DFT results

TaOsSb(110) surface (No. 216), film thickness 8.7 Å by DFT-LDA -> work function 4.61 eV
Mg5Zn3O8 (P2/m), Ag substituting for Mg (site 3 of 3), 1 in 10 by r²SCAN+rVV10 -> ΔE_sub 6.80 eV